| Compound | Space group | System | Method | Remark | Energy of formation [eV per atom] |
|---|---|---|---|---|---|
| monoclinic La1 Lu1 Se3 | C2/m, #12 | - | MACE-MPA-0 (machine-learned potential) | doubtful: it relaxed to a cell whose proportions differ from the given one's by over 8% | -1.83 |
| InTe | - | sheet | PBE | - | -0.34 |
| monoclinic Pt1 S2 Se2 Ti1 | P2/m, #10 | - | PET-OMat-S (machine-learned potential) | doubtful: it includes the strain energy of another functional's geometry | -0.71 |
| tetragonal Ag2 Al4 Co1 Ni1 | I4mm, #107 | - | PBEsol | - | -0.27 |
| TiCrC2 | R-3m | - | PBEsol | - | -0.44 |
| tetragonal N5 Nb1 Ti4 | I4/mmm, #139 | - | PBEsol | - | -1.80 |
| rock-salt yttrium monotelluride | Fm-3m, #225 | - | PBEsol | - | -1.38 |
| tetragonal Co1 Mn1 Pb2 Y2 | P-4m2, #115 | - | RPBE | - | -0.17 |
| orthorhombic Al1 La1 N8 Sc6 | Pmm2, #25 | - | PBE | - | -1.60 |
| monoclinic F8 K1 Mg2 Sc1 | Cm, #8 | - | PET-MAD-S 1.6 (machine-learned potential) | - | -3.77 |
| triclinic Bi2 Ni3 O8 Pt1 | P-1, #2 | - | PBE+U | - | -1.22 |
| monoclinic Cd1 Se1 Sn1 Te1 | Pm, #6 | - | rVV10 | - | -0.36 |
| orthorhombic Ag1 Co1 Pd1 Pt1 | Pmmm, #47 | - | PBEsol | doubtful: it includes the strain energy of another functional's geometry | 0.17 |
| cubic Cd3 Pb1 S4 | Pm-3m, #221 | - | PBE | doubtful: it includes the strain energy of another functional's geometry | -0.46 |
| Ti3MoSi8 | Amm2 | - | PBE | doubtful: it includes the strain energy of another functional's geometry | -0.45 |
| tetragonal Na1 Nb1 Ni1 O4 | P4_322, #95 | - | PBE+U | - | -2.26 |